Computed values

When HgGeSb2 (R-3m) is calculated with PET-OMat-S (machine-learned potential), the bulk modulus is 54 GPa.